Simulation summary

According to r2SCAN on r2SCAN+rVV10 geometries, intact adsorbed RuO4 on fluorinated monoclinic HfO2(001), with 7.6 bridging F per nm² (coverage 0.95 per nm²) (remark: one of several forms of this termination; the surface is metastable, as it has a lower form) has a vacuum-level shift upon adsorption (vs. the adsorbate-free surface) of -0.48 eV.